DFT results

Hf2Nb2CN2 (#44); PET-OMat-S (machine-learned potential); incompressibility: 228 GPa
Ca3RhGa3Ge2 (P-62m); PET-OMAD-S (machine-learned potential); incompressibility: 68 GPa
ordered Ba0.2Ca0.8Te (#12); PET-OMAD-S (machine-learned potential); incompressibility: 35 GPa
FeCo3Pd2 (#164); EAM (force field); incompressibility: 173 GPa